Computed values

Crystal & Symmetry & Case & Method & Remark & Result \\
\hline
RhCo3Ni2Al6 & Fmmm & Ag substituting for Ni, 1 in 4 & v2-sregTM & - & density of states within about 0.4 eV of the Fermi level 0.370 states/eV per atom; spin polarisation near the Fermi level 7.59 %; net spin moment of the cell 5.76 μB; largest spin moment on one atom 1.013 μB \\
Cu$_{3}$AsS$_{4}$ & P$\bar{4}$3m & scandium on the arsenic site, 1 out of 4 & mBEEF & - & density of states within about 0.4 eV of the Fermi level 0.467 states/eV per atom \\
SrMgZnGa2 & I-4m2 & - & DFT (PBEsol) & - & density of states within about 0.4 eV of the Fermi level 0.417 states/eV per atom \\
Ca2Pt3AlGe4 & P-4m2 & neutral Ca vacancy, 30-atom cell & r2SCAN+SOC & - & density of states within about 0.4 eV of the Fermi level 0.429 states/eV per atom \\
Fe2Te & P-3m1 & Ru substituting for Fe (10-fold site), 1 in 16 & rVV10 & - & density of states within about 0.4 eV of the Fermi level 0.905 states/eV per atom; spin polarisation near the Fermi level -18.57 %; net spin moment of the cell 27.32 μB; largest spin moment on one atom 2.313 μB \\
PtRh$_{2}$ & P$\bar{3}$m1 & - & r2SCAN meta-GGA & - & density of states within about 0.4 eV of the Fermi level 1.487 states/eV per atom \\
CuAl2-type Ta2Ni & I4/mcm & Ge substituting for Ni, 25% Ge & HSE06 hybrid DFT & - & density of states within about 0.4 eV of the Fermi level 0.576 states/eV per atom \\
cubic PdSe$_{2}$ & - & hafnium on the palladium site, 1 out of 8 & HSEsol & - & density of states within about 0.4 eV of the Fermi level 0.467 states/eV per atom \\
Ag$_{4}$BaAs$_{2}$ & P4$_{2}$/mnm & - & rev-vdW-DF2 & - & density of states within about 0.4 eV of the Fermi level 0.257 states/eV per atom \\
In$_{3}$RuY & Pm$\bar{3}$m & platinum on the ruthenium site, 1 out of 6 & r2SCAN meta-GGA & - & density of states within about 0.4 eV of the Fermi level 0.410 states/eV per atom \\
MgTi2Sn & P4/mmm & In substituting for Mg, 1 in 8 & DFT-LDA & - & density of states within about 0.4 eV of the Fermi level 1.040 states/eV per atom \\
AlZn$_{8}$Pt$_{6}$ & R$\bar{3}$ & neutral hydrogen interstitial, 30-atom supercell & DFT (PBEsol) & - & density of states within about 0.4 eV of the Fermi level 0.368 states/eV per atom \\
AlCuRhTi & F$\bar{4}$3m & silicon on the aluminum site, 1 out of 8 & HSE06 hybrid DFT & - & density of states within about 0.4 eV of the Fermi level 0.530 states/eV per atom \\
Ga$_{4}$Zn$_{3}$AgLa$_{2}$ & P$\bar{4}$m2 & neutral zinc vacancy (4-fold site), 30-atom supercell & HSE06 hybrid DFT & - & density of states within about 0.4 eV of the Fermi level 0.367 states/eV per atom \\
Ag9In2Ga & P4/mmm & neutral In vacancy, 24-atom cell & r2SCAN+SOC & - & density of states within about 0.4 eV of the Fermi level 0.303 states/eV per atom \\
Co$_{3}$Ti$_{7}$ & P6$_{3}$mc & neutral interstitial titanium, 40-atom supercell & HSE12 & - & density of states within about 0.4 eV of the Fermi level 0.606 states/eV per atom \\
TaHf$_{4}$SSe$_{9}$ & P1 & neutral selenium vacancy (site 5 of 9), 30-atom supercell & optB88-vdW & - & density of states within about 0.4 eV of the Fermi level 0.252 states/eV per atom \\
Bi$_{3}$Sc$_{9}$C$_{2}$N & P$\bar{3}$m1 & - & HSEsol & - & density of states within about 0.4 eV of the Fermi level 0.563 states/eV per atom; energy of mixing from Sc3BiN and Sc3BiC in the Pm-3m structure -1.029 meV/atom \\
Au$_{3}$Y & Pmmn & gallium on the gold site (site 1 of 2), 1 out of 24 & r2SCAN+SOC & - & density of states within about 0.4 eV of the Fermi level 0.353 states/eV per atom \\
Sn$_{3}$Ge$_{4}$Si$_{5}$ & Pm & phosphorus on the germanium site (next to 2 Ge and 2 Si), 1 out of 8 & HSE06 hybrid DFT & - & density of states within about 0.4 eV of the Fermi level 0.110 states/eV per atom \\
Si$_{11}$C$_{3}$ & Cm & arsenic on the silicon site (site 7 of 11), 1 out of 33 & HISS+SOC & - & density of states within about 0.4 eV of the Fermi level 0.087 states/eV per atom \\
W$_{2}$TaS$_{5}$Se & Cm & phosphorus on the sulfur site (site 3 of 3), 5% P-doped & rVV10 & - & density of states within about 0.4 eV of the Fermi level 0.439 states/eV per atom \\
RhSc$_{6}$As$_{2}$ & P31m & - & r2SCAN+SOC & - & density of states within about 0.4 eV of the Fermi level 1.079 states/eV per atom \\
Sc$_{5}$S$_{7}$ & C2/m & oxygen on the sulfur site (site 4 of 4), 1 out of 21 & DFT (PBEsol) & - & density of states within about 0.4 eV of the Fermi level 0.242 states/eV per atom \\
PrLi$_{3}$Sb$_{2}$ & P$\bar{3}$m1 & neutral lithium vacancy (12-fold site), 36-atom supercell & HISS & doubtful: the cells may be in different spin or electronic states, so their differences needn't come from the stated change & density of states within about 0.4 eV of the Fermi level 0.493 states/eV per atom; spin polarisation near the Fermi level 69.33 %; net spin moment of the cell 11.97 μB; largest spin moment on one atom 2.257 μB \\
Ca2Ag7Al3 & P2/m & - & MS-B86bl & - & density of states within about 0.4 eV of the Fermi level 0.395 states/eV per atom \\
spinel VMg$_{2}$O$_{4}$ & - & nickel on the vanadium site, 1 out of 4 & HSE06 hybrid DFT & doubtful: the result may owe much to the strain of another method's geometry & density of states within about 0.4 eV of the Fermi level 0.040 states/eV per atom \\
LaPd8Cu4 & C2/m & neutral Pd-on-Cu antisite, 26-atom cell & r2SCAN meta-GGA & - & density of states within about 0.4 eV of the Fermi level 0.765 states/eV per atom \\
Au2CuIn2Sn & P-4m2 & Pd substituting for Cu, 1 in 4 & r2SCAN meta-GGA & - & density of states within about 0.4 eV of the Fermi level 0.369 states/eV per atom \\
Ga$_{2}$CuV & P4/mmm & silver on the copper site, 1 out of 8 & HSE06 hybrid DFT & - & density of states within about 0.4 eV of the Fermi level 0.235 states/eV per atom \\
Y$_{4}$SbBi$_{3}$ & P2/c & - & HSE12s & doubtful & density of states within about 0.4 eV of the Fermi level 0.099 states/eV per atom \\
ZrFeNiSi2 & I-4m2 & neutral Ni-on-Zr antisite, 25-atom cell & DFT (PBEsol) & - & density of states within about 0.4 eV of the Fermi level 0.656 states/eV per atom \\